* chlorine interstitial (Cl_i) in a-In-Ga-Zn-O with In:Ga:Zn = 2:1:2, at a site where it rests at charge -1 as a chloride ion, with Cl bonded to Zn at 2.45 Å, In at 2.58 Å, Zn at 2.63 Å, In at 2.76 Å, Fermi level at the conduction band minimum, against ½Cl2: DD-PBE0 (remark: a learned potential made the glass; not checked against measurements; one site in one model) E<sub>f</sub> (q = -1) -0.80 eV
* interstitial H in amorphous In-Ga-Zn oxide (In:Ga:Zn = 1:4:1), mean over O sites bonded to 2 In + 1 Ga + 1 Zn: r²SCAN (remark: a learned potential made the glass; not checked against measurements) relative site energy versus the average O site (q = +1) -0.01 eV
* amorphous phase of In-Ga-Zn-O with 1:1:2 cation stoichiometry, In atom (bonded to 5 O; 3.59 Å from the defect) at interstitial H (charge -1; as a hydroxyl; nearest metals Zn at 2.3 Å, Zn at 2.5 Å, Zn at 2.6 Å, In at 2.9 Å and Zn at 2.9 Å): r²SCAN (remark: not checked against measurements; a learned potential made the glass; it may ionize in a larger cell; metals trap two of the electrons, and in HSE06 such forms are almost never as stable as charge +1; includes a lasting rearrangement of the glass; without the cell's charged background, about 0.2 eV higher per unit of positive charge; with the core hole its sign may differ) initial-state In 1s core-level binding energy shift relative to the In average in the defect-free film 0.34 eV, initial-state contribution to the In 1s binding energy shift, referenced to the same atom with no defect present -0.14 eV
* parallel bilayer of WSe2 with its upper layer shifted 5/12 of the cell's long diagonal from AbA AbA stacking, at -2% biaxial strain, sites lettered from the bottom, anions in capitals, AbA BcB is at 1/3: r2SCAN+rVV10 (remark: not checked against measurements) energy measured from that of the AbA BcB registry 7.48 meV per unit cell, van der Waals gap (distance between facing atomic planes) 3.364 angstrom, ΔV (top vacuum − bottom vacuum) -26.4 mV
* cubic boron monoarsenide, interstitial Ti: G₀W₀@r2SCAN + r2SCAN relaxation energies (remark: a lower state may be missing; less sure for a partly filled d or f shell; not converged with the cell's size; not checked against measurements) ε(0/−1) − E<sub>v</sub> 1.72 eV
* gas-phase dissociation MoCp2(OH)⁻ → MoCp(OH) + Cp⁻: ωB97M-V//ωB97X-D3(BJ) (remark: not checked against measurements) fragmentation energy at 0 K 2.11 eV
* surface reaction HF(ads) → F(ads) + H(ads) on Al/Ni-terminated NiAl(110): rev-vdW-DF2 length of the breaking F-H bond in the transition state 1.14 angstrom, absolute value of the transition-state imaginary frequency, frozen slab 679 cm^-1, net Bader charge of the adsorbate at the transition state -0.40 e, ZPE difference between transition state and initial state -0.12 eV
* hydroxylated α-quartz SiO<sub>2</sub>(0001) surface with a geminal silanol density of 9.7 OH/nm², etch step (*O)2SiF(OH) + HCl(g) → (*O)SiClF(OH) + *OH (HCl breaking the Si-O back bond), 1.44 nm² cell: rev-vdW-DF2//r2SCAN+rVV10 (remark: r2SCAN+rVV10 missed its lab check on barriers; a higher saddle may lie on the way; the saddle covers only part of the step) forward activation barrier starting from the adsorbed reactant 1.70 eV, transition-state energy relative to the separated reactants 1.43 eV, activation energy of the reverse reaction 0.62 eV, overall activation energy, taken as the largest climb from any state to a later one 1.70 eV
* sublimation 1/2 La2(C4H14NSi2)6(s) → LaC12H42N3Si6(g) (C4H14NSi2 has SMILES C[SiH](C)[N-][SiH](C)C), molecular crystal, space group P-1, 2 formula units per primitive cell: rev-vdW-DF2 (remark: this method missed its lab check on differences between like compounds; probably too high, as the crystal has no thermal expansion or disorder) molar entropy of sublimation at T = 298 K and p = 1 bar 337 J/(mol K)
* gaseous WSCl4⁺, doublet, cation of: tetrachlorosulfidotungsten: ωB97X-D3(BJ) W-S internuclear distance 2.225 angstrom, length of the shortest bond between central W and ligand Cl 2.190 angstrom, max. central atom-ligand distance d(W-Cl) 2.241 angstrom, smallest chlorine–tungsten–chlorine angle 95 deg, maximum bond angle θ(Cl-W-Cl) 161 deg, smallest angle subtended at tungsten by its chlorine and sulfur neighbours 80 deg
* Er-doped, O-deficient tetragonal HfO<sub>2</sub> (P42/nmc) with Er on 6.25% of cation sites and compensating vacancies on 1.56% of O sites, clamped to the polar phase's (111) plane at 0% biaxial strain, in its own lowest orientation, one quasi-random Hf30Er2O63 cell: r²SCAN (remark: the same calculation in r2SCAN+rVV10 missed its lab check; the tetragonal cell is distorted, and is tetragonal only on average) mean static relative permittivity at constant strain 36.1, clamped static out-of-plane κ for a fourfold axis about 55° to the film normal 31.2, lowest principal clamped static permittivity ε^S 21.2, ε<sub>2</sub>^S (static, ε<sub>1</sub>^S ≤ ε<sub>2</sub>^S ≤ ε<sub>3</sub>^S, principal values) 34.7, largest principal static relative permittivity ε^S 52.6
* amorphous MoO<sub>3</sub> with an OH density of 4.1 nm⁻², as a model of native Mo oxide, reaction MoF6 → MoF5* + F* (with one of the surface's OH pulled off it and onto the Mo, so that the unit has no bond to the surface), 1.46 nm² cell: optB88-vdW//r2SCAN+rVV10 (remark: r2SCAN+rVV10 missed its lab check on barriers; from a constrained structure, not a true saddle; one patch of a glass that a learned potential made) E<sub>TS</sub> − E<sub>IS</sub>, with the adsorbed state as initial state (IS) 0.31 eV, transition-state energy relative to the separated reactants -0.03 eV
* the gas-phase dissociative electron attachment e⁻ + WCl5(NH2) → WCl4(NH2)⁻ + Cl: r2SCAN-D4//ωB97X-D3(BJ) (remark: not checked against measurements) reaction threshold energy from thermochemistry at 0 K -0.50 eV
* Mo (molybdenum) (Im-3m), step along [1-10] on the (110) surface, unreconstructed, one layer high, from the vicinal (9 9 -2) surface with terraces 14.1 Å wide: LDA on rescaled PBEsol geometries (remark: such dipoles came out smaller than the few measured ones) step dipole moment per repeat unit (positive when it reduces the work function) 0.339 D
* β-Si3N4(0001) with 6.0 F and 6.0 NH per nm², etch step (*N)2SiF2 + HF(g) → (*N)SiF3 + *NH (HF breaking the Si-N back bond; once the site has reacted with 1 HF; the site also has a dative bond to *NH2), 1.50 nm² cell: transition-state theory on r2SCAN+rVV10 (remark: this method missed its lab check on barriers) common logarithm of the rate in s⁻¹ per empty site for crossing the barrier from the gas at 1 Torr and 25 °C -5.9, common logarithm of the rate in s⁻¹ per empty site for crossing the barrier from the gas at 1 Torr and 250 °C -2.4, common logarithm of the rate in s⁻¹ per empty site for crossing the barrier from the gas at 1 Torr and 600 °C -0.5
* beta-gallia (C2/m), interstitial C, in its lowest form at each charge: HSE06 (remark: not checked against measurements) formation energy relative to the unstrained crystal at -1.5% hydrostatic volume strain, charge +4, Fermi energy at the valence band edge 253 meV, formation energy relative to the unstrained crystal at +1.5% hydrostatic volume strain, charge +4, Fermi energy at the valence band edge -261 meV, strain-induced shift in formation energy under -2% in-plane biaxial strain on (001), q = +4, E<sub>F</sub> = E<sub>VBM</sub> 253 meV, strain-induced shift in formation energy under +2% in-plane biaxial strain on (001), q = +4, E<sub>F</sub> = E<sub>VBM</sub> 116 meV, ΔE<sub>f</sub> (q = +4, E<sub>F</sub> = E<sub>VBM</sub>) at -1% strain under uniaxial stress along [100] -67 meV, ΔE<sub>f</sub> (q = +4, E<sub>F</sub> = E<sub>VBM</sub>) at +1% strain under uniaxial stress along [100] 71 meV